Compound  System  Method  Remark  Result
OH-functionalized amorphous SiO₂ at 4.1 OH/nm²  etch step (*O)2Si(OH)2 + H2O(g) → (*O)Si(OH)3 + *OH (H2O breaking the Si-O back bond, with a neighbouring group of the surface as the proton's relay; once the site has reacted with 1 H2O), Si site with initial Si-O bond lengths of 1.62, 1.63, 1.63 and 1.64 Å, cleavage of the 1.64 Å bond, 1.45 nm² surface cell  rev-vdW-DF2//r2SCAN+rVV10  r2SCAN+rVV10 missed its lab check on barriers; one patch of a glass that a learned potential made; one site of one small amorphous model; the surface is metastable, as it has a lower form  reaction barrier measured from the adsorbed initial state 2.15 eV; barrier height relative to the separated reactants 1.40 eV; ΔE‡_rev 1.61 eV
Si(111) with a monolayer of H (one on each outermost Si atom)  etch step (*Si)3Si• + PF5(g) → (*Si)3SiF + PF4(g) (the dangling bond taking F from PF5), cell area 1.15 nm²  rev-vdW-DF2//r2SCAN+rVV10  r2SCAN+rVV10 missed its lab check on barriers; semilocal DFT tends to lower or remove radicals' barriers  reaction barrier measured from the adsorbed initial state 0.55 eV; barrier height relative to the separated reactants 0.34 eV; reverse activation barrier with respect to the adsorbed final state 0.97 eV; overall barrier height (greatest energy of any state above any preceding one, desorption steps included) 0.55 eV